Computed values

monoclinic Rb$_{2}$LaBiTe$_{4}$ in P2/m was studied in WC, where its formation energy equals -1.01 eV/atom.